* Co7Al3 [C2/m]: r²SCAN avg. Bader charge (Co) -0.82 e, avg. Bader charge (Al) 1.92 e
* FeFr₄SbCl₁₂ [P4/mmm, #123]: r2SCAN+U+rVV10 avg. Bader charge (Fr) 0.88 e, avg. Bader charge (Fe) 1.69 e, avg. Bader charge (Sb) 2.34 e, avg. Bader charge (Cl) -0.63 e
* YbLa₃O₄Se₃ [Amm2, #38]: r²SCAN avg. Bader charge (La) 2.05 e, avg. Bader charge (Yb) 1.99 e, avg. Bader charge (O) -1.37 e, avg. Bader charge (Se) -0.88 e
* Sn₂Au₁₅La₂ [R3̄m, #166]: r²SCAN avg. Bader charge (La) 1.80 e, avg. Bader charge (Au) -0.30 e, avg. Bader charge (Sn) 0.44 e
* Al₄Ag₆Ca [P6̄m2, #187]: r²SCAN avg. Bader charge (Ca) 1.43 e, avg. Bader charge (Ag) -0.92 e, avg. Bader charge (Al) 1.02 e
* Fe₂CoTlBr₈ [P1, #1]: r2SCAN+U+rVV10 avg. Bader charge (Tl) 0.73 e, avg. Bader charge (Co) 1.14 e, avg. Bader charge (Fe) 1.31 e, avg. Bader charge (Br) -0.56 e
* SnMg₃Tl₄F₁₂ [Im3̄m, #229]: r²SCAN avg. Bader charge (Tl) 0.87 e, avg. Bader charge (Mg) 1.80 e, avg. Bader charge (Sn) 1.69 e, avg. Bader charge (F) -0.88 e
* Pd₁₂FeMg₃ [P4/mmm, #123]: r²SCAN avg. Bader charge (Mg) 1.62 e, avg. Bader charge (Fe) 0.86 e, avg. Bader charge (Pd) -0.48 e
* CdNi₄Zr [F4̄3m, #216]: r²SCAN avg. Bader charge (Zr) 1.63 e, avg. Bader charge (Ni) -0.43 e, avg. Bader charge (Cd) 0.08 e
* ScCaP [I4/mmm, #139]: r²SCAN avg. Bader charge (Ca) 1.35 e, avg. Bader charge (Sc) 0.83 e, avg. Bader charge (P) -2.18 e
* V [Pmma, #51]: r²SCAN avg. Bader charge (V) 0.00 e
* Ga₃Au₃Pd [C2/m, #12]: r²SCAN avg. Bader charge (Pd) -0.40 e, avg. Bader charge (Au) -0.52 e, avg. Bader charge (Ga) 0.66 e